First-principles data

With ωB97M-V//ωB97X-D3(BJ), we obtain for O atom loss from gas-phase NbO(OH)⁻ to give Nb(OH)⁻ (remark: not checked against measurements; a ground state's spin is unsure) a dissociation energy at 0 K of 7.70 eV.

Calculations on the gas-phase reaction RuCl3Br⁻ → RuCl2Br⁻ + Cl with ωB97M-V//ωB97X-D3(BJ) (remark: not checked against measurements) yield a dissociation energy at 0 K of 2.72 eV.